crystal  symmetry  case  functional  remark  ionization energy [eV]  experimental value
strontium sulfide (SrS)  -  (001)-cut slab, thickness ≈ 9 Å, Ca substituted for the outermost Sr  optB88-vdW  -  4.85  -
palladium thiophosphate (Pd₃P₂S₈)  P3̄m1  ultrathin sheet, thickness 1 layer  r2SCAN+D3(BJ)  -  6.73  -
potassium chloride (KCl)  -  (110)-cut slab, thickness ≈ 11 Å, Na substituted for the outermost K  PBE0@PBE  -  7.77  -
PbSnO2  P4/nmm  sheet, 3 layers  revPBE+D3(BJ)  doubtful  3.46  -
(112̄0)-oriented CuPt-ordered InP₀.₅As₀.₅ surface  R3m  10.6 Å thick film  PBE+D4  -  4.98  -
(010)-oriented β-gallium(III) selenide surface  -  17.5 Å thick film  optB86b-vdW  -  5.47  -
YNbO4  P21  (100) surface, 5.1 Å film  HSE06+D3(BJ)-ATM  -  7.82  -
(0001)-oriented ScInO₃ surface  R3̄  19.2 Å thick film  GGA-PBEsol  -  6.28  -
(101̄0)-oriented wurtzite magnesium oxide surface  P6₃mc  5.7 Å thick film  GGA-PBEsol  -  5.62  MgO (Fm-3m): ionisation energy 6.7 eV (MIES)
(010)-oriented ordered Ge₀.₅Si₀.₅O₂ surface  P2₁2₁2  9.4 Å thick film  GGA-PBEsol  -  7.45  -
(010)-oriented ordered Mg₀.₅Zn₀.₅O surface  Pmc2₁  11.2 Å thick film  optB86b-vdW  -  5.32  -
scacchite (MnCl2)  R-3m  sheet, 1 layer  GGA-PBEsol  not the ground state  6.19  -
Sb₂Se₂Te  R3m  ultrathin sheet, 2-layer slab  HSE03  doubtful  4.68  -
AsP  C2  ultrathin sheet, 2-layer slab  PBE+D3(BJ)  -  4.38  -
(010)-oriented GaAl₂P₃ surface  Imm2  5.8 Å thick film  DFT-LDA  -  5.63  -
(112̄0)-oriented HgGeNAs surface  P3m1  3.9 Å thick film  PBEsol+D3(BJ)  -  5.19  -
(101̄0)-oriented NiAs-type magnesium telluride surface  P6₃/mmc  18.3 Å thick film  HSEsol  -  6.13  -
SnZnTe₂  R3m  ultrathin sheet, thickness 1 layer  DFT-LDA  doubtful  5.06  -
(100)-oriented SrAgSeF surface  P4/nmm  10.5 Å thick film  GGA-PBEsol  -  3.84  -
mercury telluride (HgTe)  F4̄3m  (110) face, 4.6 Å thick film  PW91  -  4.96  HgTe (F-43m): ionisation energy 5.5 eV (photoelectric threshold)
Ga₄Te₂SeS  Cm  ultrathin sheet, thickness 1 layer  PBE+D3(BJ)  doubtful  5.59  -
BiSb₃Se₆  Cm  ultrathin sheet, 2-layer slab  r2SCAN+D3(BJ)  -  5.48  -
stishovite (silica)  P4₂/mnm  (100) face, 6.3 Å thick film  GGA-PBEsol  -  8.74  SiO2 (amorphous): ionisation energy 9.4 eV
orthorhombic CaCl2  Pnnm  (001) surface, 10.3 Å film  DFT-LDA  -  6.95  -